Simulation summary

densified glassy SiO₂, one H2O molecule
functional: transition-state theory on r²SCAN on r²SCAN+rVV10 geometries
remark: not checked against measurements; the glass is a bond-switching model; uncertain by an order of magnitude or more; a real film may be far more permeable; in some cells a lower path may be missing
common logarithm of the infinite-dilution permeability in mol m⁻¹ s⁻¹ Pa⁻¹ at T = 200 °C (median of 5 supercells): -26.0
common logarithm of the infinite-dilution permeability in mol m⁻¹ s⁻¹ Pa⁻¹ at T = 400 °C (median of 5 supercells): -22.8
common logarithm of the infinite-dilution permeability in mol m⁻¹ s⁻¹ Pa⁻¹ at T = 900 °C (median of 5 supercells): -19.5